Computed values

HgZn₂S₂Te (space group P3m1) by PBEsol -> volume 23.9 Å³ per atom
A15 V₃Sn, uniaxial strain ∥ [110]: -1.5%, transverse dimensions constant by PBEsol -> electronic DOS in a window of about ±0.2 eV centered on the Fermi energy 1.564 states/eV per atom, strain-induced change in total energy 2.015 meV per atom, stress along the uniaxial loading direction (positive for tension) -2.998 GPa
In₂AgZn (space group P4mm) by r2SCAN (remark: doubtful) -> average electron speed at the Fermi level 11.19 10⁵ m/s
MgCu₂VTe₄ (space group I4̄2m) by PBEsol -> lowest optical phonon frequency at Γ (imaginary shown as negative) 43.02 cm-1
zinc zirconate (space group Pnma) by LDA (remark: doubtful: it includes the strain energy of another functional's geometry) -> heat of formation -2.87 eV per atom
ordered In₀.₂₅Ga₀.₇₅Te₀.₅Se₀.₅ (space group R3m), -1% (0001) biaxial strain by r2SCAN+D3(BJ) -> unit-cell edge length a 3.935 Å, unit-cell parameter c 50.42 Å, ρ_calc 5.432 g/cm3, avg. NN distance r_NN 2.549 Å, shortest Se nearest-neighbour distance 2.513 Å, first-shell Se bond distance (max.) 2.515 Å
full-Heusler MnCo₂Al, +2.4% equibiaxial strain in (111), other strain components zero by r2SCAN+rVV10 -> total magnetic moment per atom 1.07 μB/atom [expt.: unstrained MnCo2Al (Fm-3m): saturation moment per atom = 1 μB]
Ca₂PF (space group Pmmn) by HSE06 -> unit-cell edge length a 3.888 Å, length of lattice vector b 4.278 Å, unit-cell parameter c 10.27 Å, ρ_calc 2.530 g/cm3, avg. NN distance r_NN 2.617 Å, shortest F nearest-neighbour distance 2.319 Å
YCu₂GeP (space group I4mm) by r2SCAN -> volume 15.9 Å³ per atom
Ag2ZnPbSe4 (space group I-4) by HSE06 -> volume 27.4 Å³ per atom
BaSrHf₃O₈ (space group Cm) by PBEsol -> elastic Debye temperature θ_D 333.6 K
Ti₃MoC₃N (space group R3m) by r2SCAN+SOC (remark: doubtful: it includes the strain energy of another functional's geometry) -> heat of formation -1.05 eV per atom